{"compound": "Al4NiCa2Ge2", "space_group": "I4/mmm", "method": "r2SCAN", "⟨V_Bader⟩(Ca) [Å^3]": 14.5, "⟨V_Bader⟩(Ni) [Å^3]": 31.6, "⟨V_Bader⟩(Al) [Å^3]": 9.2, "⟨V_Bader⟩(Ge) [Å^3]": 36.5}
{"compound": "Ru2Y3Ge7", "space_group": "Cmmm", "method": "r2SCAN", "mean atomic volume [Å³ per atom]": 19.5}
{"compound": "AlCu2Y2", "space_group": "P4/mbm", "method": "r2SCAN", "electric field gradient Vzz at Y [×10²¹ V/m²]": 2.45, "EFG asymmetry (Y)": 0.02, "electric field gradient Vzz at Cu [×10²¹ V/m²]": 5.33, "EFG asymmetry (Cu)": 0.13, "unsigned quadrupole coupling constant (QCC) of Cu [MHz]": 28.3, "highest zero-field quadrupole resonance frequency of the Cu nuclei [MHz]": 14.2}
{"compound": "In2SiF6", "space_group": "P-3m1", "method": "r2SCAN", "ΔEf [eV per atom]": -2.74}
{"compound": "Ca3LaGa4", "space_group": "P4/mmm", "method": "r2SCAN", "Ca 3d PDOS at EF (states/eV/Ca atom)": 0.38, "La 5d PDOS at EF (states/eV/La atom)": 0.63, "La 4f PDOS at EF (states/eV/La atom)": 0.18, "Ga 4s PDOS at EF (states/eV/Ga atom)": 0.050, "Ga 4p PDOS at EF (states/eV/Ga atom)": 0.56}
{"compound": "Y8P3Te4Se", "space_group": "R-3m", "method": "r²SCAN+rVV10", "ΔEf [eV per atom]": -1.83}
{"compound": "BaSe2S", "space_group": "Cc", "method": "HSE06", "calculated Eg (direct) [eV]": 2.92, "calculated band gap including spin-orbit coupling [eV]": 2.55}
{"compound": "IrGdGe2", "space_group": "Immm", "method": "r2SCAN", "Gd 5d PDOS at EF (states/eV/Gd atom)": 0.38, "Gd 4f PDOS at EF (states/eV/Gd atom)": 0.034, "Ir 5d PDOS at EF (states/eV/Ir atom)": 0.30, "Ge 4s PDOS at EF (states/eV/Ge atom)": 0.022, "Ge 4p PDOS at EF (states/eV/Ge atom)": 0.19}
{"compound": "Ga3Pd4Mg", "space_group": "R-3m", "method": "r2SCAN", "ε″ (interband, 0.5 eV)": 109, "ε″ (interband, 0.75 eV)": 37, "ε″ (interband, 1 eV)": 12, "ε″ (interband, 1.25 eV)": 5.3, "ε″ (interband, 1.5 eV)": 3.1, "ε″ (interband, 2 eV)": 3.2}
{"compound": "SnAlO3", "space_group": "P-31m", "method": "r2SCAN", "first-order pressure coefficient of the electronic gap [meV/GPa]": 85.2, "calculated dE_g/d ln V [eV]": -9.70, "calculated logarithmic volume derivative of the minimum direct bandgap [eV]": -9.70, "bulk modulus of elasticity [GPa]": 114}
{"compound": "MnInB2O6", "space_group": "P-1", "method": "r²SCAN+U shifted to the HSE06 gap", "refractive index at 60° from [001] at a wavelength of 589 nm": 1.80, "refractive index at 33° from [001] at a wavelength of 589 nm": 1.97, "refractive index at 589 nm for light polarized at 22° to a": 2.07}
{"compound": "RhRuHf2", "space_group": "Pmma", "system": "Mössbauer signal from 99Ru nuclei", "method": "r2SCAN", "Ru IS vs. Ru metal [mm/s]": -0.08, "Ru quadrupole coupling constant [mm/s]": 0.04, "electric field gradient Vzz at Ru [×10²¹ V/m²]": 0.55, "EFG asymmetry (Ru)": 0.58}